[rev-vdW-DF2] CH₃CH₂CH₃(ads) on Ir(100): C-C bond length within the adsorbate = 1.52 Å, C-H bond length within the adsorbate = 1.15 Å
[rev-vdW-DF2] Ni(tmeda)(CH3)Cl adsorbed on Al-terminated Ni2Al3(10-11), tmeda: tetramethylethylenediamine (remark: a bond is so stretched that an adsorbate may be little more than its pieces): C-C bond length within the adsorbate = 1.53 Å, Ni-Cl bond length within the adsorbate = 2.55 Å